Simulation summary

O vacancy with added H near the Al2O3/GaN(0001) interface, 1.1 Å into the amorphous Al2O3 from interface 2, the N face, (000-1), of GaN against Al2O3 by r2SCAN meta-GGA (remark: one site in one model; the defect moves or rebonds away from this site; a lower structure may be missing; the passivant doesn't stay bonded at the defect; its depth differs with its charge; includes a wider rearrangement of the stack; not checked against measurements) => H binding energy (positive if bound) relative to interstitial H 5.1 Å into amorphous Al2O3, Fermi level at the VBM of GaN -1.76 eV, Eb (>0 bound) vs. interstitial H at 5.1 Å in a-Al2O3, EF at mid-gap of GaN -1.76 eV
AlGaSSe2 monolayer of the α-In2Se3 structure type, stacked Se-Al-S-Ga-Se upward from the bottom, relaxed from a polar start, fourfold metal below and sixfold above by HSE06 on r2SCAN+rVV10 geometries (remark: not checked against measurements; the polar form has no barrier to reversal; another form is lower than the polar one) => theoretical band gap 2.2 eV
MgF2(110), reaction Mg(OH)* + F* → Mg vacancy + MgF(OH)(g) at a top Mg atom (originally bonded to 5 F), 1.58 nm² cell by r2SCAN+rVV10 (remark: not checked against measurements) => desorption energy (E_des) of the etch product 6.29 eV
ZrN [Fm-3m], Pd on Zr's site at the coherent twin boundary through the cations on (111) by r2SCAN meta-GGA => Bader charge of Pd at the site nearest the fault plane -0.02 e, dNN(Pd), site closest to fault plane 2.234 Å, palladium Bader net charge away from the fault (bulk-like site) 0.04 e, shortest interatomic distance to Pd at a site far from the fault 2.141 Å, V_rel (far from the fault) 2.7 Å3
W [#229], O_i–O_i defect pair, 108-site supercell, 2.19 Å apart, sharing 2 host neighbours, each O beside 4 W by PBEsol on rescaled r2SCAN geometries (remark: not checked against measurements; the interaction reaches far, so further shells and periodic images may matter) => E_bind (> 0 attractive, < 0 repulsive) 1.016 eV
amorphous In-Ga-Zn-O (In:Ga:Zn = 2:1:2), 13 non-hydroxyl O atoms (those within 4 Å of the defect) at interstitial H (charge -1; as a hydroxyl; nearest metals In at 2.7 Å, Zn at 2.7 Å, Zn at 2.7 Å, Ga at 2.9 Å and Zn at 3.0 Å) by r2SCAN meta-GGA (remark: not checked against measurements; a learned potential made the glass; metals trap two of the electrons, and in HSE06 such forms are almost never as stable as charge +1; includes a lasting rearrangement of the glass; without the cell's charged background, about 0.2 eV higher per unit of positive charge) => site-averaged initial-state O 1s CLBE shift relative to the same sites without the defect -0.13 eV
Mg-on-Ga substitutional defect near the amorphous SiO2/amorphous InGaZnO4 heterointerface, 2.7 Å into the amorphous InGaZnO4 from interface 1 by HSE06 hybrid DFT (remark: one site in one model; a metastable level; this method missed its lab check) => Fermi level above the amorphous InGaZnO4 VBM at which charge states 0 and -1 have equal formation energy 1.00 eV
H2 adsorbed on Ru(0001) precovered with 1.9 Me-amd per nm², 1.59 nm² cell, Me-amd: N,N'-dimethylacetamidinate by rev-vdW-DF2 (remark: this method missed its lab check on clean surfaces) => ΔE_ads (negative for stable adsorption) -0.48 eV
hexagonal La2O3 [P-3m1], F on O's site next to a vacancy of O, charge -3, spin 1, on the O site with 6 La at a mean 2.73 Å and the O site with 4 La at a mean 2.39 Å, about C1 symmetry, nucleus: F with 6 La at 2.64 to 2.95 Å and 1 O at 2.98 Å, part of the defect, 2.91 Å from the atom with the most spin by r2SCAN on HSE06 geometries (remark: the ground state is unsure; in a test radical the isotropic part was over 25% off the all-electron value) => ¹⁹F isotropic hfc constant 36.4 MHz, anisotropic ¹⁹F hyperfine constant b (A∥ = a + 2b) 5.41 MHz
Al [#225], rhodium impurity atoms dissolved by optB86b-vdW on r2SCAN geometries (remark: the same calculation in r2SCAN missed its lab check on differences between solutes) => activation energy for vacancy-mediated diffusion at equilibrium, referenced to the most stable site 1.87 eV
entrance-channel complex of the gas-phase ScH2Br + SiH4 → ScH3 + SiH3Br exchange reaction, singlet by PW6B95-D3(BJ)//ωB97X-D3(BJ) (remark: not checked against measurements) => enthalpy at 298 K with respect to the infinitely separated reactants -41.1 kJ mol⁻¹
HO2⁻-mediated cleavage of the Si-N bond of the silicon nitride cluster model Si(NH2)F2-N(SiH3)2 in water, the O-O bond of HO2⁻ staying intact, 3 further explicit waters, etchant at 1 mol/L, associative path by ωB97M-V/SMD//B3LYP-D4 (remark: this method missed its lab check; in ωB97M-V/SMD it lies below a neighboring minimum, so is no barrier from that side) => Gibbs free energy of the fourth transition state (2 H transfers) relative to the separated reactants at 25 °C -7.3 kJ mol⁻¹